r2SCAN meta-GGA predicts that a pair made of Sn on the Ga site and Mg on the Ga site in zinc blende gallium arsenide (F-43m) (q = 0) (remark: such values missed their lab check; one k-point can split like atoms by about 0.3 eV) has an As 3d binding energy shift relative to defect-free bulk in the initial-state approximation (single atom 1.6 Å from the defect centre) of -0.17 eV, an As 3d binding-energy shift from the defect-free crystal in the initial-state approximation (average of 2 atoms 3.2 Å from the defect center) of -0.53 eV, an As 3d binding-energy shift from the defect-free crystal in the initial-state approximation (average of 2 atoms 3.3 Å from the defect center) of 0.30 eV, an As 3d binding energy shift relative to defect-free bulk in the initial-state approximation (single atom 4.3 Å from the defect centre) of -0.57 eV and an As 3d binding energy shift relative to defect-free bulk in the initial-state approximation (single atom 4.4 Å from the defect centre) of 0.31 eV. PBEsol on HSE06 geometries gives a pair made of O on the N site and Mn on the Ga site in hexagonal gallium nitride (charge +1, spin 2, about Cs symmetry, nucleus: Ga with 4 N at 1.94 to 1.97 Å, 3.18 Å from the atom with the most spin, mean of 2 alike) a nuclear quadrupole coupling constant (NQCC) of gallium-69 of 7.86 MHz and a site spin magnetisation (Voronoi-cell integration) of 0.013 electrons. HSE06 band edges on the r²SCAN+rVV10 line-up gives the short-circuited Ru(0001)/Pca2_1-Hf0.5Zr0.5O2(111)/Ru(0001) heterostructure (6 cation planes thick, ordered alloy, hcp Ru strained to fit the film, abrupt single-domain model, polarization counted from cubic fluorite, with Sn in place of all the outermost cations at its top interface, polarized away from the top interface) (remark: this method missed its lab check; the film became distorted at an interface) an electron injection barrier at the electrode from which the polarization points away of 2.91 eV, an electron barrier Φ_e at the interface with positive bound polarization charge of 2.53 eV, a p-type Schottky barrier with polarisation pointing away from the interface of 2.78 eV and a hole injection barrier at the electrode to which the polarization points of 3.15 eV. PBEsol ΔSCF on HSE06 geometries gives a Si atom (bonded to 2 O at 1.63 to 1.64 Å and 2 Si at 2.32 to 2.37 Å; 4.4 Å from the defect's centre; 0.5 Å into the Si from the Si/SiO2 interface at the channel's upper face) at interstitial H (charge +1; 1.0 Å into the amorphous SiO2 from the Si/SiO2 interface at the channel's upper face) in a stack of ZrO2/SiO2/Si(001) (remark: atoms' shifts narrowly missed their lab check; one small model of the interface; the frozen core made Si's shifts 12% too large in test molecules) a ΔE_B(Si 2p) referenced to the mean E_B inside the Si without the defect of 1.71 eV, a ΔE_init(Si 2p) relative to the mean binding energy inside the defect-free Si of 1.06 eV and a core-hole relaxation contribution to the Si 2p photoelectron binding-energy shift, with zero at the mean line inside the defect-free silicon of 0.65 eV. TASK gives O interstitial near the m-HfO2(001)/a-SiO2 interface (5.4 Å deep in the amorphous SiO2 measured from interface #2, number of Si bonds 2 for charge 0 e and 2 for charge -2 e) (remark: one site in one model; the defect moves or rebonds away from this site; not converged with the cell's size; the same calculation in HSE06 missed its lab check) an effective U for charge state -1 of -0.31 eV. r²SCAN+rVV10 predicts that the reaction Si-Si + HBr → Si-Br + H-Si of one molecule with one Si-Si bond in a-Si:H with 10 at.% H (H12Si108 model) (one typical site, d(Si–Si) = 2.35 Å, attacked Si bound to 4 Si, leaving Si to 4 Si, ∠(attacked–leaving–neighbor) = 98°, 100°, 102°) (remark: a learned potential made the glass; the molecule splits at another bond first) has a calculated Γ-point band gap of the product supercell of 1.16 eV. harmonic transition-state theory on RPBE//rev-vdW-DF2 predicts that the reaction Co(acac)2* → Co(acac)* + acac* on Co/Si-terminated CoSi(100) precovered with 1.9 acac per nm² (1.56 nm² cell, acac: acetylacetonate) (remark: a lower path may have been missed; only an estimate, as no saddle converged; may be too fast, as any rise to the separated fragments isn't counted) has a base-10 logarithm of the reaction probability per incident gas molecule at 300 °C, if not blocked by the layer of -38.1. HSE06 ΔSCF on r²SCAN geometries gives In on Ga's site next to interstitial H in beta-Ga2O3 (C2/m) (charge +1, on the Ga site with 6 O at 1.94 to 2.07 Å, atom: Ga with 4 O at 1.81 to 1.93 Å, 2.3 Å from the defect) (remark: such values missed their lab check, which had only other elements) a gallium 2p core-electron binding energy minus its value at the same site in the defect-free lattice of 0.81 eV and a Ga 2p BE shift referenced to the mean over Ga sites in the pristine host of 0.86 eV. harmonic transition-state theory on RPBE//rev-vdW-DF2 predicts that SiCl3I* → SiCl3* + I* on the Si-terminated Mo5Si3(110) surface has a log₁₀(k_−1/s⁻¹), reverse step, per site with θ = 1 for each reacting adsorbate, T = 300 °C of -0.9 and a log10 of the reactive uptake coefficient per gas-surface collision at T = 300 °C of -9.1. HSE06 on r²SCAN geometries predicts that a Ga atom (bonded to 4 O; 3.68 Å from the defect) at an O vacancy holding one H (charge -1; as H on metal; the missing O was bonded to 2 In and 2 Ga; nearest metals In at 1.8 Å, Ga at 2.0 Å, In at 2.1 Å, Ga at 2.5 Å and Ga at 3.7 Å) in non-crystalline In-Ga oxide of metal composition In:Ga = 1:2 (remark: such values missed their lab check; a learned potential made the glass; metals trap two of the electrons, and in HSE06 such forms are almost never as stable as charge +1) has a ⁷¹Ga C_Q of 11.8 MHz. LAK on r²SCAN geometries gives an O atom (bonded to 2 In and 2 Zn; 2.66 Å from the defect) at an O vacancy with one H 3.4 Å away (charge -1; as H on metal; the missing O was bonded to 4 Zn; the metals nearest to the vacant site are In at 1.8 Å, Zn at 1.9 Å, Zn at 1.9 Å, Zn at 2.7 Å and Zn at 3.1 Å) in non-crystalline In-Zn oxide of metal composition In:Zn = 1:3 (remark: such values missed their lab check; a learned potential made the glass; it may ionize in a larger cell; metals trap two of the electrons, and in HSE06 such forms are almost never as stable as charge +1; the sign means little, as η is near 1) a C_Q(¹⁷O) of 2.12 MHz. HSE06 hybrid DFT gives Ga on the Zr site in monoclinic zirconia (P21/c) (charge 0, spin 1/2, about C1 symmetry, nucleus: Zr with 7 O at 2.03 to 2.28 Å, 2.28 Å from the atom with the most spin) (remark: a lower, rearranged state exists) a site spin magnetisation (Voronoi-cell integration) of -0.011 electrons, a s-orbital spin population in the atom's PAW sphere of -0.002 electrons, a PAW-sphere p spin population of the atom of -0.001 electrons and a d-projected spin magnetization within the atom's PAW sphere of -0.008 electrons. HSE06 + one-dimensional multiphonon theory predicts that Ru on the Ti site in antiferrodistortive strontium titanate (spin-polarized, total moment 2 μB at charge state 0 and 1 μB at charge state -1) (remark: the carrier changes its orbital on the way; depends on the cell's size; may include a distortion of the host itself; from an extrapolated curve; other routes probably dominate; such values missed their lab check badly, and real capture can be far faster) has a hole-capture cross section of the -1 charge state at 300 K, direct multiphonon process of 1.4e-20 cm², a hole-capture cross section of the -1 charge state at 150 K, direct multiphonon process of 7.6e-21 cm², a hole-capture cross section of the -1 charge state at 450 K, direct multiphonon process of 4.6e-20 cm², a direct multiphonon hole capture coefficient at 300 K for the defect in charge state -1 of 9.2e-14 cm³/s and a local Arrhenius activation energy of the cross-section for capturing a hole at charge -1, near 300 K of 0.06 eV. r²SCAN on HSE06 geometries predicts that a pair made of an O vacancy and La on the Hf site in HZO (HfZrO4) (Pc) (polar orthorhombic phase, Hf and Zr in alternate (001) planes, charge 0, spin 1/2, on the O site with 2 Hf and 1 Zr at a mean 2.11 Å, about C1 symmetry, nucleus: O with 1 Hf at 2.10 Å, 2 Zr at 2.13 to 2.26 Å and 1 La at 2.49 Å, 5.95 Å from the atom with the most spin) has a site spin magnetisation (Voronoi-cell integration) of 0.009 electrons. r2SCAN meta-GGA gives a Ga atom (bonded to 5 O; 3.46 Å from the defect) at an O vacancy (charge 0; the missing O was bonded to 4 Zn; nearest metals Zn at 1.6 Å, Zn at 1.8 Å, Zn at 1.9 Å, Zn at 2.6 Å and Ga at 3.5 Å) in amorphous In-Ga-Zn oxide (In:Ga:Zn = 1:3:6) (remark: not checked against measurements; a learned potential made the glass; with the core hole its sign may differ) a Ga 1s binding energy shift in the initial-state approximation, relative to the Ga mean in the pristine film of -0.16 eV and a Ga 1s binding energy shift in the initial-state approximation, relative to the same atom without the defect of 0.05 eV. HSE06-D3(BJ)//r²SCAN+rVV10 predicts that the reaction O-H* + InMe3 → O-InMe2* + CH4 (first ligand exchange) on mixed OH- and H-terminated Ge(100)-(2×1), one of each on every dimer, OH all on one side of the dimer row (slab model with a 1.28 nm² lateral cell) (remark: not checked against measurements) has an adsorption energy before reaction, E(adsorbed) − E(separated) of -1.07 eV, an energy of reaction between isolated reactants and isolated products of -1.67 eV, a reaction energy from separated reactants to adsorbed products, before desorption of -1.88 eV and an E_des of the gaseous product of 0.22 eV.